DFT results

HSE06 predicts that MgZnSi₂O₆ (C2/c) has a minimum distance between any two atoms of 1.612 angstrom.

r²SCAN+rVV10 gives W2SnTe4Se2 (P1) an average DOS within approximately ±0.4 eV of the Fermi level of 0.399 states/eV per atom.

SevenNet-0 (machine-learned potential) gives LaNi₄Ga₆ (P6̄m2) a compression modulus of 117 GPa.

MACE-MPA-0 (machine-learned potential) predicts that a Zn(Pt) center (4-fold site) in Pd₃Pt₂NiGe₃ (Pm) (1 in 8) has an energy of substitution of 0.91 eV.

HSEsol gives KLiO(001) surface (Cmce) (6.4 Å film) a calculated E_gap of 3.05 eV.

PBEsol gives InFe2Co9N3 (P-3m1) a volume of 10.3 A^3/atom.

PET-OMat-S+D3(BJ) (machine-learned potential) gives SrCa₃SiGe (Pm) an isotropic shear modulus μ (Hill approximation) of 22.98 GPa, a Young's modulus (Voigt–Reuss–Hill average) of 57.14 GPa, a highest zone-center phonon frequency of the computed cell of 259.7 cm-1, a formation energy referenced to the Pmc21 phases of SrCa₃Ge₂ and SrCa₃Si₂ of 0.285 meV per atom, a Poisson's ratio (Hill) of 0.243 and a v_L (polycrystal) of 4.714 km/s.

r2SCAN predicts that Y2ScN3 (Cmc21) has an E_form of -1.91 eV per atom.

r2SCAN gives LaFeGe₃(100) surface (I4mm) (8.6 Å film) (remark: doubtful: it includes the strain energy of another functional's geometry) a surface energy of 0.91 J/m2.

r²SCAN-L gives Ba₃Nb₂TiO₉ (P3̄m1) an average DOS within approximately ±0.4 eV of the Fermi level of 0.258 states/eV per atom.

r²SCAN+D3(BJ) gives W₂VSnS₈ (Imm2) an a of 3.266 angstrom, a unit cell dimension b of 24.45 angstrom, a unit-cell edge length c of 5.697 angstrom, a D_calc of 5.795 g/cm^3, an average distance from each atom to its closest neighbor of 2.418 angstrom and a mean separation ⟨d⟩ between tungsten and its 6 closest neighbors of 2.429 angstrom.

r²SCAN+rVV10+SOC predicts that K2Li2HfSe4 (C2/m) (remark: doubtful: it includes the strain energy of another functional's geometry) has an E_form of -1.52 eV per atom.